With DD-RSH-CAM, we obtain for a Mn dopant on a Ge site (MnGe) in α-quartz GeO2 a distance between Mn and its nearest neighbor O in the +3 charge state of 1.82 angstrom, an off-centre displacement of the Mn atom at charge +3 of 0.16 angstrom, a distance between Mn and its nearest neighbor O in the +1 charge state of 1.65 angstrom, an off-centre displacement of the Mn atom at charge +1 of 0.04 angstrom, a distance between Mn and its nearest neighbor O in the 0 charge state of 1.73 angstrom and an off-centre displacement of the Mn atom at charge 0 of 0.09 angstrom.